{"compound": "fluorinated bixbyite In2O3(111), F areal density 3.4 × 10¹⁴ cm⁻²", "system": "reaction InBr2* + F* → In vacancy + InFBr2(g) at a top In atom (originally bonded to 3 O and 3 F), 1.78 nm² cell", "method": "RPBE//r2SCAN+rVV10", "remark": "not checked against measurements; a state may be metastable", "energy required for desorption of the etch product [eV]": 2.79}
{"compound": "H-covered Si(111) with one adatom bound to each topmost Si", "system": "etch step (*Si)GeF3 + HF(g) → *SiH + GeF4(g) (HF breaking the last Ge-Si back bond), 1.15 nm² cell", "method": "HSE06-D3(BJ)//r2SCAN+rVV10", "remark": "its k-points omit Γ, so the gap may be too wide", "computed E_gap (thin slab, incl. surface states, before reaction) [eV]": 1.85, "slab valence band maximum (VBM) including surface states, relative to vacuum, before reaction [eV]": -6.23, "energy of the lowest unoccupied state of the initial slab, referenced to vacuum [eV]": -4.38, "computed E_gap (thin slab, incl. surface states, TS) [eV]": 1.86, "computed E_g (thin slab with surface states, after the step, any gaseous product desorbed) [eV]": 1.85, "top of the slab's occupied states relative to vacuum at the end of the step, with any evolved gas removed [eV]": -5.27}
{"compound": "amorphous Si3N4 with 4.3 NH2 and 4.3 NH per nm²", "system": "reaction N-H* + Hf(NMe2)4 → N-Hf(NMe2)3* + HNMe2 (Hf(NMe2)4 = tetrakis(dimethylamido)hafnium) at a full inhibitor layer of hexafluoroacetylacetone (enol) (bound by Hhfac + NH2* → C5HO2F6* + NH3; 1.7 per nm²), 1.16 nm² cell", "method": "r2SCAN+rVV10", "remark": "not checked against measurements; its edge-sharing tetrahedra may be unusually reactive; one patch of a glass that a learned potential made; the slab has a lower form", "transition-state energy referenced to the reactants at infinite separation [eV]": 1.13, "ΔE‡ (from the adsorbed state) [eV]": 1.89, "change in transition-state energy due to the inhibitor (inhibited − uninhibited, most favorable site on each) [eV]": 2.04, "ΔE_rxn (separated reactants → separated products) [eV]": 1.44}
{"compound": "amorphous HfO2 with 6.7 F per nm²", "system": "ligand transfer F* + SiHCl(CH3)2 → Cl* + SiHF(CH3)2, which hands Cl to a top Hf atom (originally bonded to 5 F and 1 O), 1.19 nm² cell", "method": "r2SCAN+rVV10", "remark": "one patch of a glass that a learned potential made; the surface is metastable, as it has a lower form", "Cl-Hf separation at the saddle point (bond formed in the reaction) [Å]": 2.55, "Si-F separation at the saddle point (bond formed in the reaction) [Å]": 1.87, "r(Si-Cl) at the TS, bond broken [Å]": 2.50, "r(F-Hf) at the TS, bond broken [Å]": 2.08, "lower bound on the magnitude of the transition-state imaginary frequency [1/cm]": 138}